First-principles data

compound  space group  case  method  remark  result
substitutional nitrogen (N_O) near the interface in an amorphous HfO2-on-InGaZn4O7 stack, both layers amorphous  -  4-coordinated site (all Hf) in amorphous HfO2, 5.5 Å away from interface 2  HSE06  one site in one model; one charge is only metastable; includes a wider rearrangement of the stack; not converged with the cell's size; this method missed its lab check; includes rebonding  ε_vert(+1→+2) − E_VBM(a-InGaZn4O7) 0.30 eV; reorganisation energy released in charge state +2 after vertical charge transition from +1 2.21 eV; 1D configuration coordinate offset ΔQ, charge states +2/+1 32.8 amu^½ Å
Si2N2O  Cmc21  P on Si's site next to P on Si's site, in its lowest form at each charge  r²SCAN  not checked against measurements  P_min (q = -2, EF at VBM), lowest principal value of the elastic dipole tensor Pij (P > 0 for expansion) 5.9 eV; P2 (principal elastic dipole components ordered P1 ≤ P2 ≤ P3, positive = expansive), q = -2, EF = E_VBM 12.3 eV; most positive principal value of the elastic dipole tensor for charge state -2, Fermi level pinned at the VBM (positive for an expansive defect) 14.1 eV
indium zinc oxide (amorphous, 5 In per 1 Zn)  -  O atom (bonded to 3 In at 2.11 to 2.15 Å), defect-free, melt-quenched sample 3  r2SCAN with semicore states  such values missed their lab check; a learned potential made the glass  ¹⁷O C_Q 4.93 MHz
initially bare 4H-SiC(11-20), after adsorbing 22.4 F per nm²  -  1.07 nm² cell  r2SCAN+rVV10  a rebuilt layer, which a real surface needn't reach  initial mean Bader charge on lifted surface Si with 3 bonds to added F 2.76 e; Bader charge after modification (mean), lifted surface Si bonded to 3 added F 3.28 e; ⟨d(Si–C)⟩ before modification (unbroken back bonds, lifted surface Si bound to 3 added F) 1.764 Å; average length of the remaining back bonds to C on the modified surface, for lifted surface Si binding 3 added F 1.876 Å
borophosphosilicate glass with three B and two P to 14 Si (modelled as Si28B6P4O75)  -  reaction P-O + HCl → P-Cl + H-O of one molecule with one P-O bond, at one 1.56 Å bond picked for a low transition state, with the attacked P bonded to 4 O, and the leaving O to 1 P and 1 Si at an angle of 134° to the bond, with the molecule beside it, before it reacts  r2SCAN+rVV10  the glass is a bond-switching model  Bader charge on the attacked P atom 3.78 e; leaving O Bader charge -1.59 e; net Bader charge on the reacting molecule's Cl -0.46 e; q_Bader(transferred H) 0.43 e
Ru30Al45N25 in the amorphous state  -  structure obtained by quenching the liquid  PBEsol  its elements have begun to separate, so it may depend on the cell's size; not fully relaxed; a learned potential made the glass  density of states at the Fermi level 0.42 states/(eV atom)
near-interface O vacancy in polar-face SiO2/4H-SiC interface model 3  -  0.6 Å into the amorphous SiO2 from interface 1, the Si face, (0001), of 4H-SiC against SiO2, total charge 0, reaction: Si-Si + H2 → Si-H + H-Si  HSE06 + transition-state theory with a kT/h prefactor  one path at one site in one model; not checked against measurements  decadic logarithm of the forward rate constant in 1/s, corrected for zero-point energy, at 125 °C -21.3; decadic logarithm of the forward rate constant in 1/s, corrected for zero-point energy, at 400 °C -7.1; log10 of the ZPE-corrected reverse rate constant in s⁻¹ at 125 °C -2.2; log10 of the ZPE-corrected reverse rate constant in s⁻¹ at 400 °C 4.2
ZnF2 (110) surface  -  reaction Zn(tfac)2* → Zn vacancy + Zn(tfac)2(g) (tfac = trifluoroacetylacetonate) at a top Zn atom (originally bonded to 5 F), 1.65 nm² surface cell  ωB97M-V//r2SCAN+rVV10  not checked against measurements; a state may be metastable  E_des of the etch product 2.95 eV